DFT results

r2SCAN with a full core hole run on underdense amorphous InGaZnO₄ of density 5.53 g/cm³, O atom (of a hydroxyl; neighbours Ga at 1.87 Å (which has 4 O), In at 2.22 Å (6 O); H at 0.980 Å; 0.98 Å from the defect) at interstitial H (charge +1; as a hydroxyl; nearest metals Ga at 2.4 Å, In at 2.7 Å, Ga at 2.8 Å, Zn at 2.9 Å and Ga at 2.9 Å) (remark: such values missed their lab check; a learned potential made the glass) finished: O K-edge NEXAFS onset shift referenced to the same atom without the defect = 1.81 eV, shift in the center of gravity of the O K-edge absorption relative to the same atom without the defect = 0.69 eV